Simulation summary

[r2SCAN] Ni₈In₂Sb (#12): states at the Fermi level per eV per atom of its element (Ni 3d) = 0.91, states at the Fermi level per eV per atom of its element (In 5s) = 0.062, states at the Fermi level per eV per atom of its element (In 5p) = 0.28, states at the Fermi level per eV per atom of its element (Sb 5s) = 0.087, states at the Fermi level per eV per atom of its element (Sb 5p) = 0.33
[r2SCAN] SrPtAu (#74): states at the Fermi level per eV per atom of its element (Sr 4d) = 0.21, states at the Fermi level per eV per atom of its element (Pt 5d) = 0.13, states at the Fermi level per eV per atom of its element (Au 5d) = 0.049
[r2SCAN] YScRuSi₂ (#119): states at the Fermi level per eV per atom of its element (Y 4d) = 0.46, states at the Fermi level per eV per atom of its element (Sc 3d) = 0.29, states at the Fermi level per eV per atom of its element (Ru 4d) = 0.63, states at the Fermi level per eV per atom of its element (Si 3p) = 0.20
[r2SCAN] Pt₆Zn₅Ge (#71): states at the Fermi level per eV per atom of its element (Pt 5d) = 0.20, states at the Fermi level per eV per atom of its element (Zn 3d) = 0.008, states at the Fermi level per eV per atom of its element (Ge 4s) = 0.10, states at the Fermi level per eV per atom of its element (Ge 4p) = 0.28
[r2SCAN] Y₂Ni₂Sn (#71): states at the Fermi level per eV per atom of its element (Y 4d) = 0.72, states at the Fermi level per eV per atom of its element (Ni 3d) = 0.53, states at the Fermi level per eV per atom of its element (Sn 5s) = 0.028, states at the Fermi level per eV per atom of its element (Sn 5p) = 0.42
[r2SCAN] CrFe3Rh6 (P21/m): states at the Fermi level per eV per atom of its element (Cr 3d) = 0.60, states at the Fermi level per eV per atom of its element (Fe 3d) = 0.54, states at the Fermi level per eV per atom of its element (Rh 4d) = 0.73
[r2SCAN] Sr₂Rh₃ZnSn₄ (#115): states at the Fermi level per eV per atom of its element (Sr 4d) = 0.55, states at the Fermi level per eV per atom of its element (Rh 4d) = 0.74, states at the Fermi level per eV per atom of its element (Zn 3d) = 0.014, states at the Fermi level per eV per atom of its element (Sn 5s) = 0.050, states at the Fermi level per eV per atom of its element (Sn 5p) = 0.56
[r2SCAN] Ta₂ZnC (#194): states at the Fermi level per eV per atom of its element (Ta 5d) = 0.39, states at the Fermi level per eV per atom of its element (Zn 3d) = 0.010, states at the Fermi level per eV per atom of its element (C 2p) = 0.027
[r2SCAN] LaMnSi₂ (#62): states at the Fermi level per eV per atom of its element (La 5d) = 0.48, states at the Fermi level per eV per atom of its element (La 4f) = 0.072, states at the Fermi level per eV per atom of its element (Mn 3d) = 0.66, states at the Fermi level per eV per atom of its element (Si 3p) = 0.17
[r2SCAN] SrPdZn₆ (#123): states at the Fermi level per eV per atom of its element (Sr 4d) = 0.89, states at the Fermi level per eV per atom of its element (Pd 4d) = 0.14, states at the Fermi level per eV per atom of its element (Zn 3d) = 0.007
[r2SCAN] LaPt₂Sn (#194): states at the Fermi level per eV per atom of its element (La 5d) = 0.52, states at the Fermi level per eV per atom of its element (La 4f) = 0.072, states at the Fermi level per eV per atom of its element (Pt 5d) = 0.20, states at the Fermi level per eV per atom of its element (Sn 5s) = 0.037, states at the Fermi level per eV per atom of its element (Sn 5p) = 0.63
[r2SCAN] Hf2Ni3Sn2 (R3m): states at the Fermi level per eV per atom of its element (Hf 5d) = 0.51, states at the Fermi level per eV per atom of its element (Ni 3d) = 0.42, states at the Fermi level per eV per atom of its element (Sn 5s) = 0.009, states at the Fermi level per eV per atom of its element (Sn 5p) = 0.16
[r²SCAN+rVV10] BaInSb (Pnma): states at the Fermi level per eV per atom of its element (Ba 5d) = 0.048, states at the Fermi level per eV per atom of its element (In 5s) = 0.045, states at the Fermi level per eV per atom of its element (In 5p) = 0.067, states at the Fermi level per eV per atom of its element (Sb 5s) = 0.006, states at the Fermi level per eV per atom of its element (Sb 5p) = 0.059
[r2SCAN] HfZrTiPd₄As₄ (#6): states at the Fermi level per eV per atom of its element (Hf 5d) = 0.16, states at the Fermi level per eV per atom of its element (Zr 4d) = 0.25, states at the Fermi level per eV per atom of its element (Ti 3d) = 0.44, states at the Fermi level per eV per atom of its element (Pd 4d) = 0.080, states at the Fermi level per eV per atom of its element (As 4s) = 0.005, states at the Fermi level per eV per atom of its element (As 4p) = 0.077
[r2SCAN] HfZr8Co2 (P-1): states at the Fermi level per eV per atom of its element (Hf 5d) = 0.90, states at the Fermi level per eV per atom of its element (Zr 4d) = 0.83, states at the Fermi level per eV per atom of its element (Co 3d) = 0.59
[r²SCAN+rVV10] InSn2GeTe4 (P2/m): states at the Fermi level per eV per atom of its element (In 5s) = 0.63, states at the Fermi level per eV per atom of its element (In 5p) = 0.087, states at the Fermi level per eV per atom of its element (Sn 5s) = 0.071, states at the Fermi level per eV per atom of its element (Sn 5p) = 0.28, states at the Fermi level per eV per atom of its element (Ge 4s) = 0.029, states at the Fermi level per eV per atom of its element (Ge 4p) = 0.24